Computed values

According to RPBE on r2SCAN geometries, vacancy-mediated migration of Y in titanium disilicide [Fddd] (substitutional on the Ti site, paired with V_Ti, lattice parameters a < b < c) (remark: the same calculation in r2SCAN missed its lab check; an upper bound) has an activation energy of diffusion at a fixed vacancy concentration of 3.33 eV.

At the r2SCAN on r2SCAN+rVV10 geometries level, the adsorbed product of the step O-GaMe2* + O3 → O-GaMe(OOOMe)* (earlier: GaMe3 binds at O-H and loses Me as CH4) on hydroxylated β-Ga2O3(010) (5.8 terminal OH/nm², 5.8 bridging OH/nm²) (0.73 nm⁻² coverage) (remark: the product may have lower forms) shows an adsorption-induced vacuum level shift ΔE_vac (relative to the surface without adsorbate) of -0.28 eV.